Calculated properties

Task: estimate the r2SCAN+rVV10 result for fluorinated m-ZrO2(-111) (18.0 F/nm²) with adsorbed CF2 (non-dissociative adsorption, θ = 0.75 nm⁻²) (remark: the surface is metastable, as it has a lower form).
Answer: Bader charge on the adsorbate (net, positive for electron loss) 0.09 e and E_vac(after adsorption) − E_vac(before adsorption) -0.35 eV

Q: What does CCSD(T)//ωB97X-D3(BJ) give for the gas-phase ion-pair formation e⁻ + InMeBr → InMe⁺ + Br⁻ + e⁻ (remark: not checked against measurements)?
A: The E_th (thermochemical, 0 K) is 6.33 eV.

Q: What does r2SCAN-D4//ωB97X-D3(BJ) give for the gas-phase dissociative ionization e⁻ + TaO(OH)2 → Ta(OH)2⁺ + O + 2 e⁻ (remark: not checked against measurements; a ground state's spin is unsure)?
A: The E_th (thermochemical, 0 K) is 14.94 eV.

Q: What does transition-state theory on optB88-vdW//r2SCAN+rVV10 give for bis(ethylcyclopentadienyl)ruthenium adsorbed on a full inhibitor layer of (dimethylamino)trimethylsilane (bound by SiMe3(NMe2) + H* → SiC3H9* + C2H7N; 3.4 per nm²), less one molecule per cell, on amorphous TiO2 with 4.1 OH per nm² (1.46 nm² cell, gas at 10 Pa) (remark: not checked against measurements; one patch of a glass that a learned potential made; with estimated vibrations)?
A: The base-10 logarithm of the equilibrium fractional coverage of the intact adsorbate at 250 °C, without reactions is -3.5.

Task: estimate the HSE06 (partly with r2SCAN force constants) + T-matrix and Boltzmann transport result for a Mg_Zn center in rhombohedral ZnInGaO4 in R3m, #160 (ordered model, charge q = 0, n_def = 1×10²⁰ cm⁻³) (remark: the same calculation in r2SCAN missed its lab check; the real, disordered material conducts heat much less well).
Answer: average phonon-defect scattering rate at 0.5 THz 0.0022 ns⁻¹, average phonon-defect scattering rate at 1 THz 0.037 ns⁻¹, average phonon-defect scattering rate at 1.5 THz 0.20 ns⁻¹, average phonon-defect scattering rate at 2 THz 0.68 ns⁻¹, average phonon-defect scattering rate at 3 THz 8.7 ns⁻¹ and average phonon-defect scattering rate at 4 THz 21 ns⁻¹

Task: estimate the PBE0-D3(BJ) result for gaseous SbBr2.
Answer: Sb-L bond length (L bound through Br) 2.489 angstrom, intrinsic atomic orbital (IAO) charge of the central Sb atom 0.55 e and Q_Bader of the central Sb 0.92 e

Task: estimate the rev-vdW-DF2 result for Mo(C6H6)2 on clean W(110) (non-dissociative adsorption, θ = 0.88 nm⁻²) (remark: partly dissociated, with a bond stretched by over 18%).
Answer: shortest Mo(adsorbate)-W(surface) bond length 2.73 angstrom

Task: estimate the r2SCAN+rVV10 on rescaled rev-vdW-DF2 geometries result for P_Si in Mo3Si(110) (Si termination, depth 3.2 Å) (remark: the same calculation in rev-vdW-DF2 missed its lab check on pure metals).
Answer: E_subst for P replacing Si, with μ(P) = E(PH3, gas) − (3/2)E(H2, gas) and μ(Si) = E(solid Si) per atom 0.43 eV